Calculated properties

compound  symmetry  system  theory  remark  result
methylated silica glass (SiCOH) with three Si atoms per methyl group (simulation cell Si<sub>30</sub>C<sub>10</sub>O<sub>55</sub>H<sub>30</sub>)  -  one Cl2 molecule, at the minimum-energy site of one simulation cell, centre 2.81 Å from the closest atom of the guest-free glass, closest contact Cl···H = 2.78 Å  PBE0-D3(BJ) on r2SCAN+rVV10 geometries  not checked against measurements; the glass is a bond-switching model  insertion energy (from the gas phase, negative when bound) -0.57 eV
amorphous Si2N2O  -  one Kr atom, at one cell's lowest site, centred 3.21 Å from the nearest atom of the undisturbed glass, closest contact Kr to O 3.26 Å  r2SCAN on r2SCAN+rVV10 geometries  not checked against measurements; a learned potential made the glass  insertion energy (from the gas phase, negative when bound) 0.02 eV
WC  P-6m2  Si on C's site  DFT-r2SCAN  not checked against measurements  Si impurity formation energy, referenced to bulk Si and diamond 3.66 eV
TaB2  P6/mmm  interstitial Co  optB86b-vdW on r2SCAN geometries  not checked against measurements; it pushes an atom of B off its site  heat of solution of Co from bulk cobalt 3.85 eV
cubic Mo  Im-3m, No. 229  S–vacancy complex, S coordinated by 13 Mo, vacancy formation energy included, S from H<sub>2</sub>S releasing H<sub>2</sub>  PBEsol on rescaled r2SCAN geometries  not checked against measurements  solution energy without ZPE correction 1.00 eV; solution energy including r2SCAN zero-point energy 0.89 eV
Ir  Fm-3m  P trapped at a vacancy, P next to 12 Ir, including the vacancy's formation, P taken from PH3 with release of H2  PBEsol on rescaled r2SCAN geometries  not checked against measurements  solution energy without ZPE correction 0.97 eV; solution energy including r2SCAN zero-point energy 0.77 eV
AuAl2  Fm-3m  C trapped at a vacancy of Al, C next to 4 Al and 1 Au, host Au displaced off the lattice sites, including the vacancy's formation, C taken from diamond, removed Al referred to the pure element  DFT-r2SCAN  not checked against measurements  solution energy without ZPE correction 3.75 eV
cubic HfN  Fm-3m, No. 225  hydrogen trapped by the nitrogen vacancy, H coordinated by 6 Hf, vacancy formation energy included, H referenced to H<sub>2</sub> gas and removed N to elemental N  r2SCAN+rVV10 on rescaled r2SCAN geometries  not checked against measurements  solution energy without ZPE correction 3.20 eV; solution energy including r2SCAN zero-point energy 3.20 eV